Simulation summary

The reaction La* + 3 Cl* + 2 HI(g) → La vacancy + LaClI2(g) + 2 HCl(g) at a top La atom (originally bonded to 8 Cl) on LaCl3 (10-10) surface (surface unit cell of 1.96 nm²) was studied in rev-vdW-DF2//r2SCAN+rVV10 (remark: r2SCAN+rVV10 missed its lab check on which materials etch), where its overall reaction energy, normalised to the number of atoms removed equals 4.63 eV.
The reaction Y* + 3 F* + 2 HCl(g) → YFCl2(g) + 2 HF(g) at the added Y atom (originally bonded to 6 F) on YF3(010) with one added YF3 unit (surface unit cell of 1.66 nm²) was studied in ωB97M-V//r2SCAN+rVV10 (remark: r2SCAN+rVV10 missed its lab check on which materials etch), where its overall reaction energy, normalised to the number of atoms removed equals 3.45 eV.
Within HSE06-D3(BJ)//r2SCAN+rVV10, the reaction Zr* + 4 F* + 3 NH3(g) → Zr vacancy + ZrF(NH2)3(g) + 3 HF(g) at a top Zr atom (originally bonded to 6 F; already out on the surface, 6.4 Å from its lattice site) on fluorinated monoclinic ZrO2(-111), with 18.0 F per nm² (in a rebuilt form of the surface, 1.33 nm² cell) (remark: r2SCAN+rVV10 missed its lab check on which materials etch; the surface has many rebuilt forms, and lower ones may exist; the surface is metastable, as it has a lower form) is found to have an overall reaction energy, normalised to the number of atoms removed of 6.09 eV.
Within rev-vdW-DF2//r2SCAN+rVV10, the reaction Zr* + 4 F* + 2 Ga(NMe2)3(g) → Zr vacancy + ZrF2(NMe2)2(g) + 2 GaF(NMe2)2(g) at a top Zr atom (originally bonded to 6 F) on β-ZrF4(-111) surface (surface unit cell of 1.80 nm²) (remark: r2SCAN+rVV10 missed its lab check on which materials etch) is found to have an overall reaction energy, normalised to the number of atoms removed of 2.86 eV.
The reaction Ni* + 2 Cl* + 2 THF(g) → NiCl2(THF)2(g) at the added Ni atom (originally bonded to 4 Cl) on NiCl2(10-14) with one added NiCl2 unit (surface unit cell of 1.44 nm²) was studied in r2SCAN+rVV10 (remark: not checked against measurements), where its overall reaction energy, normalised to the number of atoms removed equals -0.54 eV.
The reaction Ga* + 3 F* + 2 CH3SH(g) → Ga vacancy + GaF(SCH3)2(g) + 2 HF(g) at a top Ga atom (originally bonded to 5 F) on GaF3(01-12) at its fivefold site (2.01 nm² cell) was studied in HSE06-D3(BJ)//r2SCAN+rVV10 (remark: r2SCAN+rVV10 missed its lab check on which materials etch), where its overall reaction energy, normalised to the number of atoms removed equals 3.69 eV.
The reaction Ni* + 2 F* + SiH4(g) → Ni vacancy + NiHF(g) + SiH3F(g) at a top Ni atom (originally bonded to 5 F) on NiF2 (110) surface (surface unit cell of 1.20 nm²) was studied in rev-vdW-DF2//r2SCAN+rVV10 (remark: r2SCAN+rVV10 missed its lab check on which materials etch; a structure isn't fully relaxed; its electronic state is in doubt), where its overall reaction energy, normalised to the number of atoms removed equals 4.09 eV.
The reaction Hf* + 4 Cl* + CNCH3(g) → Hf vacancy + HfCl4(CNCH3)(g) at a top Hf atom (originally bonded to 4 O and 3 Cl) on Cl-terminated (-111) surface of monoclinic HfO2 with 9.2 Cl atoms per nm² (surface unit cell of 1.31 nm²) was studied in r2SCAN+rVV10 (remark: not checked against measurements; includes the strain of a crowded layer; may include a rearrangement of the surface), where its overall reaction energy, normalised to the number of atoms removed equals 0.66 eV.
Within ωB97M-V//r2SCAN+rVV10, the reaction Cu* + Cl* + CH3OH(g) → Cu vacancy + Cu(OCH3)(g) + HCl(g) at a top Cu atom (originally bonded to 3 Cl) on CuCl (110) surface (surface unit cell of 1.60 nm²) (remark: r2SCAN+rVV10 missed its lab check on which materials etch; the whole slab distorted, so it may not be the real surface) is found to have an overall reaction energy, normalised to the number of atoms removed of 4.20 eV.
Within rev-vdW-DF2//r2SCAN+rVV10, the reaction Zr* + 4 F* + 3 SiBr4(g) → Zr vacancy + ZrFBr3(g) + 3 SiFBr3(g) at a top Zr atom (originally bonded to 6 F) on a-ZrF4 (surface unit cell of 1.39 nm²) (remark: r2SCAN+rVV10 missed its lab check on which materials etch; one site of one small amorphous model) is found to have an overall reaction energy, normalised to the number of atoms removed of 1.61 eV.
Within ωB97M-V//r2SCAN+rVV10, the reaction Sn* + 4 F* + 4 HI(g) → Sn vacancy + SnI4(g) + 4 HF(g) at a top Sn atom (originally bonded to 6 F) on SnF4 (001) surface (surface unit cell of 1.65 nm²) (remark: r2SCAN+rVV10 missed its lab check on which materials etch) is found to have an overall reaction energy, normalised to the number of atoms removed of 1.71 eV.
Within ωB97M-V//r2SCAN+rVV10, the reaction Al* + 3 F* + CF3COOH(g) → Al vacancy + AlF2(CF3COO)(g) + HF(g) at a top Al atom (originally bonded to 5 F) on surface site with coordination number 5 on α-AlF3(01-12) (surface unit cell of 1.92 nm²) (remark: r2SCAN+rVV10 missed its lab check on which materials etch) is found to have an overall reaction energy, normalised to the number of atoms removed of 5.25 eV.
The etch reaction MgF2(s) + CH3CN(g) → MgF2(CH3CN)(g) of MgF2(s) (P42/mnm) was studied in RPBE//r2SCAN+rVV10 (remark: only r2SCAN+rVV10 has a lab check's verdict), where its overall reaction energy, normalised to the number of atoms removed equals 2.17 eV.
Within ωB97M-V//r2SCAN+rVV10, the reaction Mg* + 2 Cl* + CH3COOH(g) → Mg vacancy + MgCl(CH3COO)(g) + HCl(g) at a top Mg atom (originally bonded to 5 Cl) on MgCl2(10-14) (1.56 nm² cell) (remark: r2SCAN+rVV10 missed its lab check on which materials etch) is found to have an overall reaction energy, normalised to the number of atoms removed of 3.14 eV.
Within r2SCAN+rVV10, the reaction Ca* + 2 F* + 2 HNMe2(g) → Ca vacancy + Ca(NMe2)2(g) + 2 HF(g) at a top Ca atom (originally bonded to 7 F) on CaF2(111) (1.52 nm² cell) (remark: this method missed its lab check on which materials etch) is found to have an overall reaction energy, normalised to the number of atoms removed of 9.89 eV.
The reaction Cd* + 2 F* + Si(CH3)3(OCH3)(g) → Cd vacancy + CdF(OCH3)(g) + SiF(CH3)3(g) at a top Cd atom (originally bonded to 7 F) on CdF2 (111) surface (surface unit cell of 1.50 nm²) was studied in rev-vdW-DF2//r2SCAN+rVV10 (remark: r2SCAN+rVV10 missed its lab check on which materials etch), where its overall reaction energy, normalised to the number of atoms removed equals 3.62 eV.
The etch reaction BaF2(s) + HCl(g) → BaFCl(g) + HF(g) of BaF2(s) (Fm-3m) was studied in ωB97M-V//r2SCAN+rVV10 (remark: only r2SCAN+rVV10 has a lab check's verdict), where its overall reaction energy, normalised to the number of atoms removed equals 3.82 eV.
The reaction Hf* + 4 F* + TMEDA(g) → Hf vacancy + HfF4(TMEDA)(g) (TMEDA = tetramethylethylenediamine) at a top Hf atom (originally bonded to 6 F) on a-HfOF2 (surface unit cell of 1.39 nm²) was studied in rev-vdW-DF2//r2SCAN+rVV10 (remark: not checked against measurements; one site of one small amorphous model), where its overall reaction energy, normalised to the number of atoms removed equals 0.41 eV.
The etch reaction SrF2(s) + NH3(g) → SrF2(NH3)(g) of SrF2(s) (Fm-3m) was studied in RPBE//r2SCAN+rVV10 (remark: only r2SCAN+rVV10 has a lab check's verdict), where its overall reaction energy, normalised to the number of atoms removed equals 2.63 eV.
The etch reaction 1/2 Al2O3(s) + 3 HCl(g) + CH3CN(g) → AlCl3(CH3CN)(g) + 1.5 H2O(g) of Al2O3(s) (R-3c) was studied in HSE06-D3(BJ)//r2SCAN+rVV10 (remark: only r2SCAN+rVV10 has a lab check's verdict), where its overall reaction energy, normalised to the number of atoms removed equals 0.27 eV.
The etch reaction CaO(s) + 2 Hhfac(g) → Ca(hfac)2(g) + H2O(g) of CaO(s) (Fm-3m) was studied in r2SCAN+rVV10, where its overall reaction energy, normalised to the number of atoms removed equals -0.25 eV.
Within ωB97M-V//r2SCAN+rVV10, the etch reaction ScF3(s) + THF(g) → ScF3(THF)(g) of ScF3(s) (Pm-3m) (remark: only r2SCAN+rVV10 has a lab check's verdict) is found to have an overall reaction energy, normalised to the number of atoms removed of 2.27 eV.
The reaction Zn* + 2 F* + Al(CH3)3(g) → Zn vacancy + ZnF(CH3)(g) + AlF(CH3)2(g) at a top Zn atom (originally bonded to 5 F) on ZnF2 (101) surface (surface unit cell of 1.32 nm²) was studied in HSE06-D3(BJ)//r2SCAN+rVV10 (remark: r2SCAN+rVV10 missed its lab check on which materials etch), where its overall reaction energy, normalised to the number of atoms removed equals 2.00 eV.
Within r2SCAN+rVV10, the reaction Ti* + 4 F* + NH3(g) → Ti vacancy + TiF4(NH3)(g) at a top Ti atom (originally bonded to 4 O and 2 F) on anatase TiO2(101) fluorinated to 10.3 F per nm² (surface unit cell of 1.16 nm²) (remark: not checked against measurements) is found to have an overall reaction energy, normalised to the number of atoms removed of 2.69 eV.
The reaction In* + 3 F* + CH3SH(g) → In vacancy + InF2(SCH3)(g) + HF(g) at a top In atom (originally bonded to 6 F) on InF3 (01-12) surface (surface unit cell of 1.17 nm²) was studied in ωB97M-V//r2SCAN+rVV10 (remark: r2SCAN+rVV10 missed its lab check on which materials etch), where its overall reaction energy, normalised to the number of atoms removed equals 4.39 eV.
The reaction Sn* + 4 F* + 4 C2H6(g) → Sn vacancy + Sn(C2H5)4(g) + 4 HF(g) at a top Sn atom (originally bonded to 5 O and 1 F) on fluorinated rutile SnO2(110), with 9.3 F per nm² (1.29 nm² cell) was studied in ωB97M-V//r2SCAN+rVV10 (remark: r2SCAN+rVV10 missed its lab check on which materials etch; sensitive to the slab's thickness), where its overall reaction energy, normalised to the number of atoms removed equals 9.08 eV.
Within rev-vdW-DF2//r2SCAN+rVV10, the etch reaction PbF2(s) + HNMe2(g) → PbF(NMe2)(g) + HF(g) of PbF2(s) (Fm-3m) (remark: only r2SCAN+rVV10 has a lab check's verdict) is found to have an overall reaction energy, normalised to the number of atoms removed of 2.93 eV.
The reaction Si* + 4 CH3COOH(g) → Si vacancy holding 4 H + Si(CH3COO)4(g) at a top Si atom (originally bonded to 4 O) on amorphous SiO2 with 1.4 free OH per nm² (1.45 nm² cell) was studied in RPBE//r2SCAN+rVV10 (remark: r2SCAN+rVV10 missed its lab check on which materials etch; a state may be metastable; another Si also takes a fifth neighbour, which the equation doesn't show; one patch of a glass that a learned potential made; the site is in a strained three-membered ring; the surface is metastable, as it has a lower form), where its overall reaction energy, normalised to the number of atoms removed equals -0.39 eV.
The reaction Mg* + 2 HCl(g) + DME(g) → Mg vacancy holding 2 H + MgCl2(DME)(g) (DME = 1,2-dimethoxyethane) at a top Mg atom (originally bonded to 5 O) on clean MgO(100) slab (surface unit cell of 1.41 nm²) was studied in RPBE//r2SCAN+rVV10 (remark: not checked against measurements), where its overall reaction energy, normalised to the number of atoms removed equals -0.42 eV.
Within rev-vdW-DF2//r2SCAN+rVV10, the etch reaction CuCl2(s) + PEt3(g) → CuCl2(PEt3)(g) of bulk CuCl2 (C2/m) (remark: only r2SCAN+rVV10 has a lab check's verdict) is found to have an overall reaction energy, normalised to the number of atoms removed of -0.26 eV.